Simulation summary

At the LDA level, an atomically thin sheet of SnBiSbTe<sub>4</sub> in R3m (2 layers thick) (remark: doubtful) shows an electron affinity χ of 4.61 eV.